Computed values

Crystal  Space group  System  experiment  Theory  Remark  Result
F₆HgRb₂  Fm3̄m, #225  -  -  HISS  doubtful: a missing or small moment may come from starting with too little spin, or none  calculated energy band gap 0.00 eV
D022 Al₃V  -  -0.5% isotropic strain within the (110) plane  -  AM05  -  electronic DOS in a window of about ±0.2 eV centered on the Fermi energy 0.251 states/eV per atom; Fermi-surface average of v_F 2.005 10⁵ m/s; energy relative to the unstrained structure 0.806 meV/atom; average in-plane stress (tensile positive) -1.739 GPa
rutile GeO₂  -  shear strain of +4.5% between the [001] and [110] directions  unstrained GeO2 (rutile, P42/mnm): highest zone-centre phonon = 870 cm⁻¹ (single crystal, B2g, Raman)  B3LYP  without LO-TO splitting  highest-frequency Γ mode without LO–TO splitting 838 1/cm
LiNOZr  Pmmn, #59  -  -  DFT (r2SCAN)  -  electron band mass 0.72 m_e
Ge₂Hf  P6₂22, #180  -  -  SevenNet-0 (machine-learned potential)  -  minimum optical phonon frequency ω_min at the Γ point (imaginary modes negative) 63.63 1/cm
rutile MgF2  P42/mnm  -  a = 4.621, c = 3.053 Å, density = 3.148 g/cm³ (sellaite, artificial material)  DFT (r2SCAN)  -  unit-cell edge length a 4.622 Å; c-axis lattice parameter 3.046 Å; mass density 3.180 g cm⁻³; nearest-neighbor distance averaged over all atoms 1.980 Å; avg. distance from Mg to its 6 NNs 1.990 Å
GeIr₃Pd₃Si₂  P6̄, #174  -  -  hybrid DFT (HSE06)  doubtful: it includes the strain energy of another functional's geometry  formation energy from the elements -0.59 eV per atom
AlGa₂N₂P  P3m1, #156  +1% isotropic strain within the (112̄0) plane  -  DFT (r2SCAN)  -  volume 14.0 A^3/atom
MnPt5  Cmmm  -1% biaxial strain in the (010) plane  -  hybrid DFT (HSE06)  -  volume 15.0 A^3/atom
AsBiCa₂Mg  Cmc2₁, #36  -  -  DFT-PBEsol  -  minimum optical phonon frequency ω_min at the Γ point (imaginary modes negative) 49.20 1/cm
CY₂  Cmcm, #63  -  -  HISS  doubtful: it includes the strain energy of another functional's geometry  structural energy difference relative to the R3̄m form 99.63 meV/atom
Sc2RuCu2  I4/mmm  -  -  PET-OMat-S (machine-learned potential)  -  volume 15.8 A^3/atom
NaLi2AcP2  P-3m1  -  -  DFT (r2SCAN)  -  volume 20.3 A^3/atom
SZr  P4/nmm, #129  +1% isotropic strain within the (001) plane  -  HSE03  -  electronic DOS in a window of about ±0.2 eV centered on the Fermi energy 0.556 states/eV per atom; energy relative to the unstrained structure 0.728 meV/atom; average in-plane stress (tensile positive) 1.430 GPa
Ba4Hf3TiO12  Amm2  -  -  AK13  -  average electronic part of the relative permittivity 4.348; mean long-wavelength refractive index 2.085
1T-Li₂NiO₂  -  -  -  DFT-PBEsol  -  max. atomic spin moment m_s 1.532 μB
CaMgSe2  C2/m  -  -  TASK  -  calculated energy band gap 4.26 eV
HfZn3  Pm-3m  -  -  SCAN  -  calculated energy band gap 0.00 eV
Al₂B₂GaN₅  R3m, #160  -2.25% isotropic strain within the (0001) plane  -  DFT-PBEsol  -  volume 8.5 A^3/atom
GaInS₃  P6₃/mmc, #194  -  -  r2SCAN+D3(BJ)  -  hole effective mass (harmonic mean over directions) 0.154 m_e
Rb4RuO4  C2/m  -  -  WC  -  calculated energy band gap 0.20 eV
B₄GaP₄Sb  I4̄, #82  -  -  DFT (r2SCAN)  -  ε_s 10.6
FrRbLuInI6  F-43m  -  -  DFT-PBEsol  -  electron band mass 0.31 m_e
S₆SrTa₂  P3̄1m, #162  -  -  DFT (r2SCAN)  -  ε_s 52.6